Computed values

At the HISS level, Ge substituting for In (next to 12 Cu, 1 In and 3 Mg) in MgCu8In3 in Cm (1 out of 9) shows a density of states within about 0.4 eV of the Fermi energy of 0.261 states/eV per atom.
According to HSE, a neutral Se antisite on the Sn site in K2SnSe3 in P-1 (36-atom host supercell, chemical potentials taken from the elemental phases) has a formation enthalpy of 2.30 eV.
According to MACE-MPA-0 (machine-learned potential), Sb substituting for Ti in ZrTi2N4 in Cmcm (1 in 12) has a substitution energy E_sub of 5.14 eV.
At the HSE level, the (010) surface of In3P2As in Cc (12.6 Å film) shows a calculated Eg^dir of 1.605 eV.